1. an isolated pair of neutral B and Hg atoms, lowest electronic state found, relative to the separate atoms: scalar-relativistic PBE0 (remark: not checked against measurements) interaction energy (1.1 Å apart) 32.10 eV, interaction energy (1.2 Å apart) 20.53 eV, interaction energy (1.3 Å apart) 13.08 eV, interaction energy (1.4 Å apart) 8.219 eV, interaction energy (1.5 Å apart) 5.030 eV, interaction energy (1.6 Å apart) 2.945 eV
2. C dangling bond (backed by three Si) with added H near the interface of nitrided SiO2 on the polar faces of 4H-SiC, 1.0 Å into the 4H-SiC from interface 2, the C face, (000-1), of 4H-SiC against nitrided SiO2: HSE06 (remark: one site in one model; a lower structure may be missing; this method missed its lab check) binding energy (positive if bound) relative to a free H atom (charge 0 before and after) 4.32 eV, binding energy (positive if bound) relative to a free H atom (Fermi level at the VBM of 4H-SiC) 4.32 eV, binding energy (positive if bound) relative to a free H atom (Fermi level at mid-gap of 4H-SiC) 4.32 eV, binding energy (positive if bound) relative to a free H atom (Fermi level at the CBM of 4H-SiC) 2.89 eV
3. Sn_Hf point defect in suspended monolayer 1T-HfS₂: HSE06 (remark: the defect holds the carrier little better than the perfect sheet does; such values missed their lab check) transition level above valence band (+2/0) -0.29 eV, transition level below conduction band (+2/0) 2.47 eV, transition level relative to the vacuum level (+2/0) -7.35 eV
4. hcp Ru(0001) – CsCl-type OsSi(110) heterointerface, bottom-to-top order, commensurate at 15:8 surface unit cells, ≤1.2% strain, close-packed directions aligned: r2SCAN + Landauer transport (remark: this method missed its lab check on sharp joins of pure metals; an idealized interface) specific resistance 4.12 fΩ m², mean electron reflection probability (incident from the lower Ru) 89.1 %, mean electron reflection probability (incident from the upper OsSi) 60.7 %, Landauer conductance per area 0.1817 ×10¹⁵ S/m²
5. InGaZnO₄ with an amorphous structure, O atom (bonded to 2 Ga and 2 Zn; 2.83 Å from the defect) at an O vacancy (charge 0; the missing O was bonded to 1 In and 2 Ga; nearest metals Ga at 1.6 Å, Ga at 1.8 Å, In at 2.3 Å, Zn at 2.9 Å and Zn at 3.0 Å): LAK on r2SCAN geometries (remark: such values missed their lab check; a learned potential made the glass) quadrupole coupling C_Q of ¹⁷O -3.17 MHz
6. TiRuP [P-62m], r2SCAN structure: r2SCAN + Boltzmann transport with a constant relaxation time (remark: this method missed its lab check on Hall coefficients for a constant mean free path; a component's sign depends on the scattering that is assumed; so anisotropic that a polycrystal's value can lie far from the mean) ordinary weak-field Hall coefficient at 295 K (negative if electron-like) (field along a) -0.807 ×10⁻¹⁰ m³/C, ordinary weak-field Hall coefficient at 295 K (negative if electron-like) (field along c) 12.6 ×10⁻¹⁰ m³/C, ordinary weak-field Hall coefficient at 295 K (negative if electron-like) (averaged over directions) 3.66 ×10⁻¹⁰ m³/C
7. *CH₃CO + *O → *CH₂CO + *OH on Mo(110): rev-vdW-DF2 (remark: not checked against measurements) reaction energy (each species adsorbed separately) 0.90 eV
8. molybdenite (moly disulfide) [P6₃/mmc], Y on the Mo site: r2SCAN+rVV10 with HSE06 band edges (remark: a charge may not be stable; less sure for a partly filled d or f shell; this method missed its lab check) transition level above valence band (-2/-3) 1.43 eV, transition level below conduction band (-2/-3) 0.05 eV
9. In-Ga-Zn oxide (amorphous, 4:2:3 metal atomic ratio), O atom (neighbours Zn at 2.06 Å (which has 4 O), In at 2.14 Å (6 O), In at 2.15 Å (6 O), In at 2.20 Å (5 O)), defect-free, melt-quenched sample 1, broadened by 1 eV, energy scale aligned to the experimental peak of ZnO: LAK with a full core hole on r2SCAN geometries (remark: not checked against measurements; a learned potential made the glass) peak cross-section of the O K-edge absorption (1st of 5 peaks) 1.13 Mb, peak cross-section of the O K-edge absorption (2nd of 5 peaks) 0.69 Mb, peak cross-section of the O K-edge absorption (3rd of 5 peaks) 0.73 Mb, peak cross-section of the O K-edge absorption (4th of 5 peaks) 0.47 Mb, peak cross-section of the O K-edge absorption (5th of 5 peaks) 0.46 Mb
10. sapphire (aluminum(III) oxide), defect pair of H at an interstitial site and N on the O site, charge 0, atom: N with 1 H at 1.02 Å and 4 Al at 1.88 to 2.03 Å, part of the defect: r2SCAN ΔSCF (remark: such values missed their lab check) core-level N 1s binding-energy shift (relative to N on O's site at charge -1) 2.73 eV, initial-state part of the N 1s shift (relative to N on O's site at charge -1) 2.48 eV, final-state (screening) part of the N 1s shift (relative to N on O's site at charge -1) 0.25 eV
11. tetragonal Pt₂CuIn [P4/mmm]: r2SCAN (remark: not checked against measurements) Fermi surface area summed over both spins 20.1 Å⁻², mean Fermi velocity 8.46 ×10⁵ m/s, density of states at the Fermi level 0.254 states/(eV atom)
12. clean (100) surface of TiN, MoCl5 adsorbed on a full inhibitor layer of methanethiol (bound by MeSH → CH3S* + ½ H2; 6.2 per nm²), in-plane cell area 1.78 nm²: transition-state theory on r2SCAN+rVV10 (remark: not checked against measurements; it binds more strongly between the inhibitors; its electronic state is in doubt; the adsorbed precursor is ionized, so this holds only at about one per cell; with estimated vibrations) Arrhenius activation energy of molecular desorption (400 °C) 1.42 eV, log10 of the prefactor of molecular desorption in s⁻¹ (400 °C) 16.8, log10 of the rate constant of molecular desorption in s⁻¹ (250 °C) 3.1, log10 of the rate constant of molecular desorption in s⁻¹ (400 °C) 6.2, log10 of the rate constant of molecular desorption in s⁻¹ (550 °C) 8.1
13. α-trisilicon tetranitride, S on the N site, 6c Wyckoff site, 3-fold coordinated by silicon at 1.73 Å on average, optimal growth conditions for incorporation, sulfur and nitrogen chemical potentials of -1.14 and -2.23 eV relative to the pure elements: r2SCAN with HSE06 band edges (remark: not converged with the cell's size; an unsure finite-size correction; not checked against measurements) formation energy with Fermi level at valence band top (charge -3) 19.03 eV, formation energy with Fermi level at valence band top (charge -4) 25.35 eV, formation energy with Fermi level at valence band top (charge -5) 32.04 eV
14. gas-phase dissociation WO2(OMe) → WO2 + OCH3: r2SCAN-D4//ωB97X-D3(BJ) (remark: not checked against measurements) bond dissociation energy at 0 K 4.83 eV
15. In₂O₃ with an amorphous structure, O atom (bonded to 4 In; 3.25 Å from the defect) at an O vacancy (charge +2; the missing O was bonded to 3 In; nearest metals In at 2.5 Å, In at 2.7 Å, In at 2.8 Å, In at 2.9 Å and In at 3.6 Å): HSE06 on r2SCAN geometries (remark: such values missed their lab check; a learned potential made the glass) quadrupole coupling C_Q of ¹⁷O 4.59 MHz
16. H/Si(001)-(2×1) (fully covered apart from the reacting sites), band of the twist of SiH2 bonded to two Si (one mode per cell) at the reacting site before the step Cl* + H* → HCl(g) (with one atom from each of two neighbouring top atoms that aren't dimerised (SiH-Cl and SiH-H); each site atom also has an outer H), 2.4 nm² per periodic cell: PBEsol (remark: not checked against measurements; rough, from few k-points) infrared intensity (per cell, summed over both in-plane directions) 5.7 km/mol
17. Mo-decorated Σ5 (210)[001] symmetric tilt GB in face-centred cubic Ir, substitutional (Ir replaced), solute loading 6.05 atoms per nm²: PBEsol with spin–orbit coupling + Landauer transport (remark: the same calculation in r2SCAN missed its lab check on pure metals' clean boundaries; may not be converged) specific resistance added to the clean boundary's 0.513 fΩ m², specific resistance 1.01 fΩ m², mean electron reflection probability 66.4 %, Landauer conductance per area 0.6576 ×10¹⁵ S/m²
18. perovskite LaAlO3, (110) film at +2% biaxial strain, space group C2/c: r2SCAN+rVV10 (remark: not checked against measurements) effective coordination number of Al 6, largest displacement of Al from its ideal site 0.00 Å, largest displacement of O from its ideal site 0.20 Å
19. Ga dangling bond (backed by three N) with Si in place of the Ga near the interface of Si3N4 on the polar faces of GaN, Ga-face GaN(0001)/Si₃N₄, interface no. 1, 0.6 Å on the GaN side: HSE06 (remark: one site in one model; the defect moves or rebonds away from this site; a nearby site is lower; its depth differs with its charge; a hybrid's energy for a metal is a doubtful reference; not checked against measurements) passivation reaction energy (negative if exothermic) exchanging atoms with Si and α-Ga (Fermi level at mid-gap of GaN) -0.55 eV
20. hexagonal Zr (zirconium) [P6₃/mmc], Agᵢ migration: optB86b-vdW on r2SCAN geometries (remark: the same calculation in r2SCAN missed its lab check) energy of the highest saddle above the substitutional guest 2.53 eV
21. monoclinic hafnium(IV) oxide, Ru at an interstitial site, total magnetic moment 1 μB for q = +3 and 2 μB for q = +2: HSE06 (remark: the spin is unsure) transition level above valence band (+3/+2) 1.82 eV, transition level below conduction band (+3/+2) 3.90 eV
22. epsilon-NiIn, crystal structure from r2SCAN: r2SCAN with spin–orbit coupling + Boltzmann transport with a constant relaxation time (remark: the same calculation in r2SCAN missed its lab check on Hall coefficients for a constant mean free path; so anisotropic that a polycrystal's value can lie far from the mean) ordinary weak-field Hall coefficient at 295 K (negative if electron-like) (field along a) 2.08 ×10⁻¹⁰ m³/C, ordinary weak-field Hall coefficient at 295 K (negative if electron-like) (field along c) -5.78 ×10⁻¹⁰ m³/C, ordinary weak-field Hall coefficient at 295 K (negative if electron-like) (averaged over directions) -0.540 ×10⁻¹⁰ m³/C
23. reactant complex of the gas-phase insertion Ni(tmeda)Cl2 + SiH2 → Ni(SiH2Cl)(tmeda)Cl, triplet; tmeda: tetramethylethylenediamine: ωB97X-D3(BJ) entropy at 298 K and 1 bar relative to the separated reactants -163.4 J/(mol K), Ni-H distance (additional bond between the two reactants) 1.77 Å, Ni-H Mayer bond order (additional bond between the two reactants) 0.30, total Hirshfeld charge on the first reactant's atoms 0.18 e, net spin population on the first reactant's atoms 1.90
24. gaseous SnClI2, name: chlorodiiodotin: ωB97X-D3(BJ) harmonic wavenumber (mode 1 of 6 in ascending order) 53 cm-1, harmonic wavenumber (mode 2 of 6 in ascending order) 81 cm-1, harmonic wavenumber (mode 3 of 6 in ascending order) 90 cm-1, harmonic wavenumber (mode 4 of 6 in ascending order) 200 cm-1, harmonic wavenumber (mode 5 of 6 in ascending order) 237 cm-1, harmonic wavenumber (mode 6 of 6 in ascending order) 373 cm-1